Computed values

Crystal	System	Method	Minimum Ta-Rh distance [Å]	Bader charge on the tantalum solute [e]	Solute-induced expansion normal to the boundary (relative to the clean boundary) [Å]
Ta at the Σ9 symmetric tilt GB in fcc Rh with boundary plane (221) and tilt axis [1$\bar{1}$0]	substituting for Rh, 1.15 solute atoms per nm²	DFT-r2SCAN	2.64	1.64	0.02